Calculated properties

When Zr3Si (space group P42/n) is calculated with r²SCAN, the average second-order on-site IFC of Zr atoms is 127 N/m and the average second-order on-site IFC of Si atoms is 151 N/m.

When KBiO2 (space group C2/c) is calculated with r²SCAN, the average second-order on-site IFC of K atoms is 45 N/m, the average second-order on-site IFC of Bi atoms is 268 N/m and the average second-order on-site IFC of O atoms is 133 N/m.

We ran r²SCAN on BaSbO2Cl (space group Cmcm) and found that its average second-order on-site IFC of Ba atoms is 91 N/m, its average second-order on-site IFC of Sb atoms is 302 N/m, its average second-order on-site IFC of O atoms is 165 N/m and its average second-order on-site IFC of Cl atoms is 38 N/m.

We ran r²SCAN on ScGa (space group Cmcm) and found that its average second-order on-site IFC of Sc atoms is 89 N/m and its average second-order on-site IFC of Ga atoms is 109 N/m.